Calculated properties

clean ruthenium (0001) surface, reaction BuPO3H2 → O2P(OH)Bu* + H* (by O-H scission; BuPO3H2 = butylphosphonic acid), 1.01 nm² cell
functional: r²SCAN+rVV10
remark: this method missed its lab check on barriers
activation barrier relative to the adsorbed state: 0.26 eV
E$_{TS}$ relative to the separated reactants: -1.52 eV